Simulation summary

Task: estimate the r2SCAN with a full core hole result for an O atom (neighbours Ga at 1.95 Å (which has 5 O), In at 2.05 Å (5 O), In at 2.15 Å (6 O), In at 2.35 Å (4 O); 2.9 Å from the defect) at an O vacancy (charge 0; the missing O was bonded to 3 In and 1 Zn; nearest metals Zn at 1.6 Å, In at 1.9 Å, In at 2.5 Å, In at 2.9 Å and In at 3.1 Å) in amorphous In-Ga-Zn oxide (In:Ga:Zn = 3:1:2) (1 eV broadening, energy scale calibrated to ZnO's measured peak) (remark: such values missed their lab check; a learned potential made the glass; it may ionize in a larger cell).
Answer: onset of the O K-edge absorption (where the cross-section reaches 0.25 Mb) 531.90 eV, centroid of the O K-edge absorption (over 528 to 548 eV) 538.56 eV, peak energy of the O K-edge absorption (1st of 4 peaks) 534.0 eV, peak energy of the O K-edge absorption (2nd of 4 peaks) 536.3 eV, peak energy of the O K-edge absorption (3rd of 4 peaks) 539.5 eV and peak energy of the O K-edge absorption (4th of 4 peaks) 543.8 eV

Q: What does r2SCAN + Boltzmann transport with a constant mean free path give for NbNiB2 (space group Pnma) (r2SCAN structure, axes b < a < c) (remark: this method missed its lab check; the bands' parts of the mean Hall coefficient nearly cancel, so unequal scattering could change even its sign; so anisotropic that a polycrystal's value can lie far from the mean)?
A: The ordinary weak-field Hall coefficient at 295 K (negative if electron-like) (field along a) is -10.5 ×10⁻¹⁰ m³/C, the ordinary weak-field Hall coefficient at 295 K (negative if electron-like) (field along b) is 4.14 ×10⁻¹⁰ m³/C, the ordinary weak-field Hall coefficient at 295 K (negative if electron-like) (field along c) is 0.780 ×10⁻¹⁰ m³/C and the ordinary weak-field Hall coefficient at 295 K (negative if electron-like) (averaged over directions) is -1.86 ×10⁻¹⁰ m³/C.

Q: What does r2SCAN (VASP) give for interstitial helium at an intrinsic stacking fault on the (111) plane of Al (space group #225) (ΔE = E(site) − E(most stable bulk site)) (remark: not checked against measurements)?
A: The site energy (0.1 Å from the fault's middle, beside 1 Al) is -0.104 eV, the site energy (1.3 Å from the fault's middle, beside 3 Al) is -0.295 eV, the site energy (2.7 Å from the fault's middle, beside 4 Al) is -0.014 eV, the site energy (4.2 Å from the fault's middle, beside 4 Al) is -0.010 eV and the site energy (12.0 Å from the fault's middle, beside 4 Al) is 0.078 eV.

Task: estimate the ωB97M-V/SMD//B3LYP-D4 with 12 explicit outer waters result for aqueous [Fe(C6H4NO2)(H2O)4]²⁺ (octahedral, sextet, ligand bound by 1 carboxyl O and 1 ring N; ligand, in any protonation state: picolinate).
Answer: total intrinsic atomic orbital charge on the outer waters 0.64 e

Q: What does DFT-HSE06 give for the Ba-Al compound BaAl2 (space group #227) (r2SCAN-relaxed structure)?
A: The mean Fermi velocity is 7.96 ×10⁵ m/s.

Task: estimate the r2SCAN molecular dynamics result for a recoiling Si atom in SiGe (space group F-43m) (bonded to 4 Ge, 144-atom cell at 0 K, kicked about 3° off [110], 38° from pointing at a bonded neighbour, on a line that passes 0.2 Å from the Si atom 3.9 Å ahead) (remark: not checked against measurements; from the kinematics of one head-on collision with a free atom).
Answer: minimum H ion energy to give the threshold recoil (for any lasting damage) 147 eV, minimum He ion energy to give the threshold recoil (for any lasting damage) 45.1 eV, minimum B ion energy to give the threshold recoil (for any lasting damage) 24.5 eV, minimum F ion energy to give the threshold recoil (for any lasting damage) 20.5 eV, minimum Ar ion energy to give the threshold recoil (for any lasting damage) 20.3 eV and minimum As ion energy to give the threshold recoil (for any lasting damage) 24.8 eV

Task: estimate the CCSD(T)//ωB97X-D3(BJ) result for the exchange reaction MoOCl4(g) + Al(C2H5)3(g) → MoO(C2H5)Cl3(g) + Al(C2H5)2Cl(g) (remark: not checked against measurements).
Answer: reaction enthalpy at 298 K -113.0 kJ/mol

Task: estimate the HSE06 on r2SCAN geometries result for an O atom (bonded to 1 In, 1 Ga and 2 Zn; 3.23 Å from the defect) at an O vacancy (charge 0; the missing O was bonded to 1 In and 2 Zn; nearest metals Zn at 1.9 Å, In at 1.9 Å, Zn at 2.3 Å, Ga at 2.8 Å and Ga at 3.0 Å) in non-crystalline InGaZnO4 (remark: such values missed their lab check; a learned potential made the glass).
Answer: quadrupole coupling C_Q of ¹⁷O 3.94 MHz

Q: What does LAK on r2SCAN geometries give for an O atom (bonded to 1 In and 2 Zn; to 1 In and 3 Zn without the defect; 2.95 Å from the defect) at an O vacancy (charge 0; the missing O was bonded to 2 In and 1 Ga; nearest metals In at 2.0 Å, In at 2.4 Å, Ga at 2.6 Å, Zn at 3.1 Å and In at 3.8 Å) in amorphous oxide with a metal composition of In:Ga:Zn = 1:1:2 (remark: such values missed their lab check; a learned potential made the glass)?
A: The quadrupole coupling C_Q of ¹⁷O is 3.69 MHz.

Task: estimate the optB88-vdW result for atomic S adsorbed on bare C54-TiSi2(001) (surface coverage 0.64 /nm²) (remark: the thin slab distorts; the surface is metastable, as it has a lower form).
Answer: shortest bond from adsorbate S to surface Si 2.25 Å

Q: What does vdW-DF2 give for O2/NiAl(110), clean surface (coverage 1.08 per nm², reacted: split into 2 × O (on Al and Ni), 1 O-O bond opened) (remark: the same calculation in r2SCAN+rVV10 missed its lab check)?
A: The reactive adsorption energy from the gas (negative if exothermic) is -6.86 eV.

Task: estimate the rev-vdW-DF2//r2SCAN+rVV10 result for the reaction Hf(NEtMe)4 → C12H31HfN4* + H* (by C-H scission; Hf(NEtMe)4 = tetrakis(ethylmethylamido)hafnium) at a full inhibitor layer of acetylacetone (enol) (bound by Hacac → C5H7O2* + ½ H2; 2.7 per nm²), less one molecule per cell, on clean Cu(111) (1.48 nm² supercell) (remark: not checked against measurements; from a constrained structure, not a true saddle; the inhibitors move aside, over an unknown barrier).
Answer: transition-state energy (relative to the separated reactants) 0.15 eV, activation barrier (from the adsorbed state) 1.12 eV and shift of the transition-state energy by the inhibitor (inhibited less uninhibited surface, each at its best site) 0.91 eV

Q: What does transition-state theory on PBEsol with r2SCAN+rVV10's prefactor give for a single Mo adatom at a close-packed step, with Ge in every second site of its edge, of Mo(110) (remark: the same calculation in r2SCAN+rVV10 missed its lab check on barriers; the adatom is metastable, as it's lower once it enters or rearranges the surface; the added element's arrangement is assumed)?
A: The rate per path of descending the step by a hop (25 °C) is 1.2e-20 s⁻¹, the rate per path of descending the step by a hop (100 °C) is 4.1e-14 s⁻¹, the rate per path of descending the step by a hop (250 °C) is 1.1e-06 s⁻¹ and the rate per path of descending the step by a hop (400 °C) is 0.015 s⁻¹.

Q: What does rev-vdW-DF2//r2SCAN+rVV10 give for the reaction InCp → In* + C5H5* (InCp = (cyclopentadienyl)indium) on a-Al2O3 with a surface OH coverage of 7.2 per nm² (1.11 nm² supercell) (remark: r2SCAN+rVV10 missed its lab check on barriers; a higher saddle may lie on the way; one patch of a glass that a learned potential made; other bonds change too; the adsorbed molecule has a nearly broken bond; the slab has a lower form)?
A: The activation barrier (from the adsorbed state) is 0.99 eV.

Q: What does scalar-relativistic r2SCAN give for the K–K pair (neutral atoms, isolated) (spin-polarized (unrestricted), lowest state found) (remark: spin-contaminated, so the true ground state's may differ)?
A: The net number of unpaired spins (0.2 Å apart) is 2, the net number of unpaired spins (0.5 Å apart) is 0.00, the net number of unpaired spins (0.6 Å apart) is 0.00 and the net number of unpaired spins (1 Å apart) is 2.

Task: estimate the B2GP-PLYP-D3(BJ)//ωB97X-D3(BJ) result for the gas-phase dissociative electron attachment e⁻ + AlCl(NEtMe) → AlCl + NEtMe⁻ (remark: not checked against measurements).
Answer: thermochemical threshold energy at 0 K 1.35 eV